DFT-r2SCAN gives B on Si's site next to P on Si's site in alpha-quartz SiO2 (P3221) (net spin 1 μB at charge -1 and 0 μB at charge -2, in a metastable form at charge -1) (remark: one charge is never the lowest (negative U); the pair isn't bound at some charges; one vibration describes it poorly; such values missed their lab check) a mean number of phonons emitted (Huang–Rhys factor) on relaxing in charge state -1 from the charge -2 geometry of 64, a ħω_eff, charge state q = -1, along the -1/-2 configuration coordinate of 39 meV, a mean number of phonons emitted (Huang–Rhys factor) on relaxing in charge state -2 from the charge -1 geometry of 47, a ħω_eff, charge state q = -2, along the -1/-2 configuration coordinate of 51 meV and a free-to-bound emission linewidth at 0 K (hole capture in charge state -2) of 0.51 eV.
DFT-HSE06 predicts that interstitial N in HfZrO4 (Pc) (net spin 1 μB at charge 0 and 0 μB at charge -1) (remark: one vibration describes it poorly; such values missed their lab check) has a mean number of phonons emitted (Huang–Rhys factor) on relaxing in charge state 0 from the charge -1 geometry of 56, a ħω_eff, charge state q = 0, along the 0/-1 configuration coordinate of 28 meV, a mean number of phonons emitted (Huang–Rhys factor) on relaxing in charge state -1 from the charge 0 geometry of 38, a ħω_eff, charge state q = -1, along the 0/-1 configuration coordinate of 40 meV and a full width at half maximum of the emission band at 0 K for electron capture at charge 0 of 0.39 eV.
DFT-r2SCAN gives the Va_Ga-S_O associate in β-Ga2O3 (Ga site: 4-fold O coordination, mean distance 1.84 Å, O site: 3-fold Ga coordination, mean distance 1.87 Å, net moment 0 μB (q = +3) and 1 μB (q = +2)) (remark: it has rearranged away from the named sites; the same atoms are lower as another defect; one charge is never the lowest (negative U); one vibration describes it poorly; from an extrapolated curve; such values missed their lab check) a mean number of phonons emitted (Huang–Rhys factor) on relaxing in charge state +2 from the charge +3 geometry of 74.
DFT-r2SCAN predicts that the Sn_Hf-C_O associate in baddeleyite-type HfO2 (O site with 3 Hf ligands, mean bond length 2.08 Å, net spin moment 1 μB when the charge is +1 and 2 μB when it is 0) (remark: one charge is never the lowest (negative U); the spin is unsure; one vibration describes it poorly; such values missed their lab check) has a mean number of phonons emitted (Huang–Rhys factor) on relaxing in charge state +1 from the charge 0 geometry of 26, a ħω_eff, charge state q = +1, along the +1/0 configuration coordinate of 82 meV and a ħω_eff, charge state q = 0, along the +1/0 configuration coordinate of 35 meV.
HISS predicts that a C_Al center in α-Al2O3 (μ_tot(q = -1) = 0 μB, μ_tot(q = -2) = 1 μB, q = -1 in a metastable atomic configuration) (remark: it has rearranged away from the named sites; one charge is never the lowest (negative U); one vibration describes it poorly; such values missed their lab check) has a mean number of phonons emitted (Huang–Rhys factor) on relaxing in charge state -1 from the charge -2 geometry of 33, a ħω_eff, charge state q = -1, along the -1/-2 configuration coordinate of 90 meV, a mean number of phonons emitted (Huang–Rhys factor) on relaxing in charge state -2 from the charge -1 geometry of 23, a ħω_eff, charge state q = -2, along the -1/-2 configuration coordinate of 87 meV and a free-to-bound emission linewidth at 0 K (hole capture in charge state -2) of 0.62 eV.
DFT-HSE06 predicts that F on N's site next to interstitial H in wurtzite GaN (P63mc) (net spin 0 μB at charge +3 and 1 μB at charge +2) (remark: one charge is never the lowest (negative U); the pair isn't bound at some charges; one vibration describes it poorly; such values missed their lab check) has a mean number of phonons emitted (Huang–Rhys factor) on relaxing in charge state +3 from the charge +2 geometry of 39, a ħω_eff, charge state q = +3, along the +3/+2 configuration coordinate of 29 meV, a ħω_eff, charge state q = +2, along the +3/+2 configuration coordinate of 27 meV and a free-to-bound emission linewidth at 0 K (hole capture in charge state +2) of 0.49 eV.
DFT-HSE06 predicts that a N_O center in MgO (spin magnetic moments of 1 and 2 μB in charge states +2 and +1, respectively) (remark: one charge is never the lowest (negative U); a lower electronic state was found; one vibration describes it poorly; from an extrapolated curve; such values missed their lab check) has a mean number of phonons emitted (Huang–Rhys factor) on relaxing in charge state +2 from the charge +1 geometry of 23.
DFT-r2SCAN predicts that interstitial As in zinc-blende GaAs (F-43m) (net spin 0 μB at charge +1 and 1 μB at charge 0, in a metastable form at charge 0) (remark: one vibration describes it poorly; from an extrapolated curve; such values missed their lab check) has a mean number of phonons emitted (Huang–Rhys factor) on relaxing in charge state 0 from the charge +1 geometry of 44.
DD-r²SCAN predicts that the O_C-N_C associate in 4H-SiC (hexagonal and quasi-cubic C sites, net spin 1 μB at charge 0 and 0 μB at charge -1, metastable configuration at charge 0) (remark: one charge is never the lowest (negative U); it has rearranged away from the named sites; one vibration describes it poorly; such values missed their lab check) has a mean number of phonons emitted (Huang–Rhys factor) on relaxing in charge state 0 from the charge -1 geometry of 13, a ħω_eff, charge state q = 0, along the 0/-1 configuration coordinate of 45 meV, a ħω_eff, charge state q = -1, along the 0/-1 configuration coordinate of 36 meV and a free-to-bound emission linewidth at 0 K (hole capture in charge state -1) of 0.31 eV.